Calculated properties

At the r²SCAN+rVV10 level, In substituting for Fe in LiFeMoO4Cl [P21/m] (1 in 4) shows a total spin magnetic moment of the cell of 11 Bohr magnetons and a maximum site-projected spin moment of 3.404 Bohr magnetons.

According to HSE12s, CsCu₂Cl₂I [P2₁/m] has a calculated bandgap of 3.79 eV.

According to r²SCAN+D3(BJ), Na2ZrCl6 [R-3] (remark: doubtful) has an average electron effective mass of 3.49 m_0.

According to HSEsol, the (001) YNiAl₃ surface [Pnma] (d_slab = 10.6 Å) (remark: doubtful: it includes the strain energy of another functional's geometry) has a surface energy per unit area of 1.89 J/m2.

According to HSE06 hybrid DFT, Pt5Ge2 [C2/c] has a calculated bandgap of 0.00 eV.

At the r2SCAN meta-GGA level, Zn incorporated on the Cd sublattice in H₂CdO₂ [Cm] (1 of 6 replaced) shows a substitution energy E_sub of -0.39 eV.

According to r²SCAN+rVV10, LaPtNi2 [C2/m] has a density of states within about 0.4 eV of the Fermi energy of 0.808 states/eV per atom.

According to DFT-LDA, the (010) surface of ZrTi2WN2 [Amm2] (6.9 Å film) (remark: doubtful: it includes the strain energy of another functional's geometry) has a surface energy per unit area of 2.62 J/m2.

According to r2SCAN meta-GGA, Mo incorporated on the P sublattice in chalcopyrite-type CuPN₂ (x_Mo = 10%) has a unit-cell edge length a of 4.461 Å, a c lattice constant of 7.915 Å, an average distance from the dopant site to its 4 nearest neighbors of 1.934 Å and a relative variation of the volume per atom of 2.898 %.

At the rVV10 level, Ag incorporated on the Te sublattice in hexagonal gallium telluride [P6₃/mmc] (1 of 16 replaced) shows a substitution energy E_sub of 1.92 eV.

At the PET-OMat-S (machine-learned potential) level, the (100) CoMnS₃ surface [P2₁/m] (d_slab = 22.6 Å) shows a surface energy per unit area of 0.54 J/m2.

According to DFT-LDA, ordered ZrSi₀.₅Ge₀.₅ [Pmc2₁] has a density of states within about 0.4 eV of the Fermi energy of 0.316 states/eV per atom.

According to r2SCAN meta-GGA, the (101̄0) HfRhGe surface [P6̄2m] (d_slab = 5.7 Å) has a nearest-neighbor distance averaged over all atoms of 2.619 Å, a height difference between the highest and lowest nuclei in the film of 4.383 Å and a separation of the closest pair of atoms of 2.494 Å.

At the r²SCAN+rVV10 level, Bi incorporated on the In sublattice in roquesite (copper indium sulfide) (1 of 8 replaced) shows a substitution energy E_sub of 1.77 eV.

According to PBEsol+DMFT, HfTiNb₂Co₂Si₄ [Cm] has a maximum long-time d-shell magnetic moment in the paramagnetic phase of 0.155 Bohr magnetons, an instantaneous d-shell moment (maximum over sites) of 1.739 Bohr magnetons and a ratio of the quasiparticle effective mass to the band mass of 1.209.

According to HSE12, the (100) In₂AlN₃ surface [I4̄m2] (d_slab = 10.1 Å) has a calculated min. direct gap of 1.969 eV.